Computed values

Task: estimate the r2SCAN+rVV10 result for a freestanding (001)-oriented HfO<sub>2</sub> thin film 6 cation layers thick, cut from the ferroelectric orthorhombic Pca2_1 phase (polarization axis c, 1×2 in-plane supercell with 2 OH⁻ bound to the positively poled face and 2 H⁺ to the negatively poled face, 1 Zr replacing Hf per 52 Å² in the latter's outermost cation layer) (remark: not checked against measurements).
Answer: average effective coordination number of Zr 5.3, average Zr bond length 2.088 Å, average Bader charge on the zirconium atoms 2.62 e and mean change of the bond vectors well away from the dopants 0.00 Å